First-principles data

- GeSi3O8 (Immm): DFT (r2SCAN) reciprocal of the direction-averaged inverse hole effective mass 1.265 m_e
- BiAlO3 (P4mm): MACE-MPA-0 (machine-learned potential) ΔE relative to Pm-3m -90.16 meV/atom